Simulation summary

According to B1WC, B5Bi2As2Sb (R3m, No. 160) ((0001) biaxial strain, ε = -1%) has a theoretical band gap of 1.1 eV.